Calculated properties

| Compound | Space group | System | Theory | Remark | Result |
|---|---|---|---|---|---|
| high quartz (silica) | - | biaxial ε_∥ = -0.8%, (0001) plane | PET-OMAD-S (machine-learned potential) | - | strain energy E_s 0.752 meV per atom; mean in-plane stress σ_∥ (positive = tensile) -1.079 GPa |
| BST50 | P4/mmm, no. 123 | +6.75% shear, axes [110] and [001] | MACE-MPA-0 (machine-learned potential) | - | strain energy E_s 20.64 meV per atom; shear stress component 7.741 GPa |
| silicon carbide | Amm2, no. 38 | biaxial ε_∥ = +1%, (001) plane | PBE | - | strain energy E_s 2.568 meV per atom; mean in-plane stress σ_∥ (positive = tensile) 3.597 GPa |
| lutetium nickel phosphide Lu2Ni12P7 | P-6, no. 174 | biaxial ε_∥ = +4.5%, (0001) plane | PET-OMAD-S (machine-learned potential) | - | strain energy E_s 34.08 meV per atom; mean in-plane stress σ_∥ (positive = tensile) 9.588 GPa |
| AuCr2GaO4 | C2/m | -1% biaxial strain in the (001) plane | SevenNet-0 (machine-learned potential) | not the ground state | strain energy E_s 1.796 meV per atom; mean in-plane stress σ_∥ (positive = tensile) -2.429 GPa |
| Ag-Cu-Al compound Ag4Cu3Al | Pmm2, no. 25 | biaxial ε_∥ = +2%, (100) plane | EAM (force field) | - | strain energy E_s 6.478 meV per atom; mean in-plane stress σ_∥ (positive = tensile) 3.370 GPa |
| CuInSn2P4 | I-4 | +1.2% uniaxial strain along [001] | PBEsol | - | strain energy E_s 0.681 meV per atom; uniaxial stress (+ tensile, − compressive) 0.850 GPa |
| barium cadmium phosphide BaCd2P2 | P-3m1, no. 164 | biaxial ε_∥ = -0.8%, (0001) plane | CHGNet 0.3.0 (machine-learned potential) | - | strain energy E_s 0.504 meV per atom; mean in-plane stress σ_∥ (positive = tensile) -0.392 GPa |
| Al2NP | R3m, no. 160 | uniaxial [1-100] strain of +1.6% | PBEsol | - | strain energy E_s 1.262 meV per atom; uniaxial stress (+ tensile, − compressive) 2.028 GPa |
| Ga3In2YSc3N9 | P31m, no. 157 | uniaxial [1-100] strain of -1% | PBEsol | - | strain energy E_s 0.936 meV per atom; uniaxial stress (+ tensile, − compressive) -2.618 GPa |
| magnesium zinc oxide Mg2ZnO3 | P-3m1, no. 164 | biaxial ε_∥ = -1%, (0001) plane | rigid-ion Morse (force field) | - | strain energy E_s 2.173 meV per atom; mean in-plane stress σ_∥ (positive = tensile) -3.776 GPa |
| Ba6GeN2Te | P-6m2, no. 187 | biaxial ε_∥ = -1%, (0001) plane | PET-MAD-S 1.6 (machine-learned potential) | - | strain energy E_s 1.428 meV per atom; mean in-plane stress σ_∥ (positive = tensile) -0.719 GPa |
| ordered Cd0.1Zn0.9 | Amm2, no. 38 | biaxial ε_∥ = -0.75%, (001) plane | PBEsol | doubtful | strain energy E_s 0.749 meV per atom |
| ZrSn4S10 | P-3m1 | -0.8% biaxial strain in the (0001) plane | vdW-DF | - | strain energy E_s 1.324 meV per atom; mean in-plane stress σ_∥ (positive = tensile) -1.059 GPa |
| W2Si3C5 | R3m | -1% uniaxial strain along [0001] | PET-OMAD-S (machine-learned potential) | - | strain energy E_s 1.458 meV per atom; uniaxial stress (+ tensile, − compressive) -4.190 GPa |
| GaAlSb2 | R3m | -2.25% uniaxial strain along [0001], other dimensions held | PBEsol | - | strain energy E_s 4.988 meV per atom; uniaxial stress (+ tensile, − compressive) -2.422 GPa |
| Lu-Ga compound LuGa3 | Pm-3m, no. 221 | uniaxial [111] strain of +1.5% | PET-OMat-S (machine-learned potential) | - | strain energy E_s 1.126 meV per atom; uniaxial stress (+ tensile, − compressive) 1.236 GPa |
| lead sesquioxide | P21/c, no. 14 | ε = +3.6% along [100], all other strain components zero | PET-MAD-S 1.6 (machine-learned potential) | - | strain energy E_s 8.316 meV per atom; uniaxial stress (+ tensile, − compressive) 4.543 GPa |
| SnSi3CGe3 | Cm, no. 8 | biaxial ε_∥ = -1.5%, (001) plane | MACE-MPA-0 (machine-learned potential) | - | strain energy E_s 2.261 meV per atom; mean in-plane stress σ_∥ (positive = tensile) -1.263 GPa |
| Cr3VB3C | Amm2, no. 38 | +1.6% biaxial (001) strain at constant perpendicular cell length | MACE-MPA-0 (machine-learned potential) | - | strain energy E_s 9.977 meV per atom; mean in-plane stress σ_∥ (positive = tensile) 11.77 GPa |
| tetragonal PbTiO3 | P4mm | -3.6% biaxial strain in the (110) plane, other dimensions held | PET-MAD-S 1.6 (machine-learned potential) | doubtful: it relaxed to a cell whose proportions differ from the given one's by over 8% | strain energy E_s 24.86 meV per atom; mean in-plane stress σ_∥ (positive = tensile) -9.351 GPa |
| indium gallium aluminum nitride InGa3Al2N6 | Pm, no. 6 | uniaxial [010] strain of +1% | SevenNet-l3i5 (machine-learned potential) | - | strain energy E_s 0.887 meV per atom; uniaxial stress (+ tensile, − compressive) 2.301 GPa |
| lead tellurite | P21/m, no. 11 | uniaxial [010] strain of -2% | SevenNet-0 (machine-learned potential) | - | strain energy E_s 1.369 meV per atom; uniaxial stress (+ tensile, − compressive) -1.229 GPa |
| GeSi7 | P-43m | -3.6% biaxial strain in the (001) plane | r²SCAN | - | strain energy E_s 31.71 meV per atom; mean in-plane stress σ_∥ (positive = tensile) -7.215 GPa |